Calculated properties

According to hybrid DFT (HSE06), an O vacancy with 2 N in place of 2 O beside it near the interface of Al2O3 on cation-terminated In0.5Ga0.5As(001) (interface 1 (cation-terminated upper (001) face of In0.5Ga0.5As under Al2O3), 0.1 Å into In0.5Ga0.5As) (remark: one site in one model; not checked against measurements) has an energy of the passivation reaction with N2 and O2 molecules as atom reservoirs, Fermi level at the mid-gap of In0.5Ga0.5As, exothermic < 0 of 8.48 eV.